With one-shot HSE06 on r2SCAN+rVV10 orbitals and geometries, we obtain for a free-standing (101) film of 8 cation layers cut from polar orthorhombic (Pca21) Hf0.5Zr0.5O2 (polar axis c, Hf and Zr in alternate planes, with 3 NH3 taken up on each face per 37 Å² cell) (remark: not checked against measurements) a relative energy of the parent bulk polymorph, referenced to bulk monoclinic P21/c of 66.1 meV per cation.